r²SCAN+rVV10 run on Al2O3 (amorphous, 7.2 surface F per nm²), surface Al atom (bonded to F and 4 O, and to N of the adsorbate; 1.7 Å below the adsorbate-free surface's top heavy atom) beside intact adsorbed pyridine, surface coverage 0.90 nm⁻² (remark: one small patch, and a learned potential made the glass; the surface is metastable, as it has a lower form) finished: bond distance R(Al–F) = 1.83 Å, minimum Al–O bond length = 1.84 Å, longest Al-O bond distance = 2.16 Å, Al–N bond length to the adsorbate = 1.99 Å